Simulation summary

According to PBEsol on r²SCAN+rVV10 geometries, a shorted metal-ferroelectric-metal structure of Pca2_1 ZrO₂(001) with W(110) as top and bottom electrodes (8 cation planes thick, bcc W strained to fit the film, abrupt single-domain model, polarization counted from cubic fluorite, with 1/2 O removed for each outermost cation at its top interface, polarized toward the top interface) (remark: not checked against measurements; includes any change in the interface's reconstruction) has an uncorrected ΔE_red (stoichiometric → reduced interface, vs. O₂ at 0 K) of 4.43 eV per O removed.

According to LDA on r²SCAN+rVV10 geometries, a shorted capacitor of polar (Pca21) ZrO2 (001) between Ti-ended TiN(111) electrodes (8 cation planes thick, rock-salt TiN strained to fit the film, abrupt single-domain model, polarization counted from cubic fluorite, with 1 O removed for each outermost cation at its top interface, polarized toward the top interface) (remark: not checked against measurements; the film became distorted at an interface; includes any change in the interface's reconstruction) has an uncorrected ΔE_red (stoichiometric → reduced interface, vs. O₂ at 0 K) of 5.77 eV per O removed.